Calculated properties

DFT-r2SCAN run on MgRuGa (space group Pmmm) finished: lattice constant a = 2.950 Å, lattice constant b = 4.024 Å, lattice constant c = 4.563 Å, density = 5.981 g/cm³, mean distance to the nearest neighbour = 2.569 Å
DFT-r2SCAN run on In3Al2N2P3 (space group R3m), +1.2% [1-100] uniaxial strain finished: lattice constant a = 3.821 Å, lattice constant c = 46.37 Å, density = 4.450 g/cm³, mean distance to the nearest neighbour = 2.216 Å, shortest distance from Al to its first shell of neighbours = 1.870 Å, longest distance from Al to its first shell of neighbours = 2.348 Å